Computed values

r²SCAN gives Ta3Nb4B2C6 (space group R-3m) a volume per atom of 11 Å³/atom.
r²SCAN predicts that TaVSi (space group I4/mmm) has a formation energy from the elements of -0.6 eV atom⁻¹.
r²SCAN+U gives MnFeF5 (space group C2/m) a calculated minimum direct band gap of 1.43 eV.
r²SCAN+rVV10 gives KC5F3 (space group P-3) a formation energy from the elements of -1.0 eV atom⁻¹.
PBE+U gives Ca2Ni5O8 (space group Immm) a volume per atom of 11 Å³/atom.
r²SCAN+rVV10 predicts that Ra2PtI2 (space group Pnma) has a magnetic moment of 0.0 Bohr magnetons per atom.
r²SCAN+rVV10 predicts that Na6PdI8 (space group C2/m) has a formation energy from the elements of -1.2 eV atom⁻¹.
GW (G0W0 from r²SCAN) gives Sc2CF2 (space group R-3m) (start: r²SCAN) a calculated electronic band gap of 2.1 eV.
r²SCAN+D4 with independent particles and HSE06's gap, at 589 nm gives (P4S4)(NH3)2 (space group P1) (gap: HSE06, wavelength: 589, thickness: 500) a real part of the refractive index at 589 nm (provided the direct gap exceeds the photon energy) of 2.24 and an optical birefringence at λ = 589 nm (provided ħω is below the direct bandgap) of 0.087.
r²SCAN gives BaSrFe2O6 (space group R-3m) a largest atom-resolved magnetic moment of 3.58 μ_B, a magnetisation μ0M of 0.28 T and an E(lowest non-FM order) − E(FM) of -42 meV per magnetic atom.
GGA-PBE predicts that alpha-bismuth selenide has a volumetric mass density of 6.77 g cm⁻³, an E_hull (compound itself excluded from the hull) of -75 meV/atom and a cohesive energy of 2.98 eV atom⁻¹. As measured, Bi2Se3 (R-3m) has a density of 7.27 g/cm³ (solid at its melting point) and a cohesive energy of 2.62 eV per atom (heats of formation).
r²SCAN gives GdRuSi (space group P4/nmm) a G-modulus of 60 GPa and a Young's modulus (Y) of 150 GPa.